compound  symmetry  case  theory  median heat-carrier MFP [nm]  median v<sub>g</sub> (heat carriers) [km s⁻¹]  median relaxation time of heat-carrying phonons [ps]
SrBa<sub>8</sub>Sb<sub>6</sub>  R-3  temp. 300 K  r2SCAN+rVV10  33  1.7  18
BaNiO2  Cmcm  at 300 K  r2SCAN+U  9.0  3.0  2.4
Ca2Sb2O7  Imma  at 300 K  r2SCAN  14  3.6  4.5
YOF  Pbca  at 600 K  r2SCAN  9.7  3.3  2.4
Ba<sub>3</sub>GeO<sub>5</sub>  P4/ncc  temp. 300 K  r2SCAN  7.0  2.1  3.2
MnCeAsO  P4/nmm  temp. 600 K  r2SCAN  15  2.3  6.8
VSc<sub>2</sub>CaO<sub>6</sub>  P1  temp. 600 K  r2SCAN+U  17  4.2  3.7
Pt<sub>2</sub>PdMgO<sub>6</sub>  Cmmm  temp. 300 K  r2SCAN  120  3.2  31
CuRbCl<sub>3</sub>  C2/c  temp. 300 K  r2SCAN+rVV10  7.1  1.7  3.8
half-Heusler ZrNiSn  F-43m  at 300 K  r2SCAN  47  2.9  14
PtMnBaO<sub>6</sub>  P312  temp. 300 K  r2SCAN  21  2.4  10
BN  P-6m2  temp. 600 K  r2SCAN+rVV10  31  11  2.6